| Formula | System | Method | Remark | Principal ¹⁷⁷Hf hyperfine value (smallest in size) [MHz] | Principal ¹⁷⁷Hf hyperfine value (middle in size) [MHz] | Principal ¹⁷⁷Hf hyperfine value (largest in size) [MHz] |
|---|---|---|---|---|---|---|
| m-hafnium oxide | interstitial oxygen, charge -1, spin 1/2, about C1 symmetry, nucleus: Hf with 8 O at 2.05 to 2.32 Å, 2.18 Å from the atom with the most spin | HSE | this charge is never the stable one; the isotropic part lacks core polarization | -20.1 | -20.9 | -22.5 |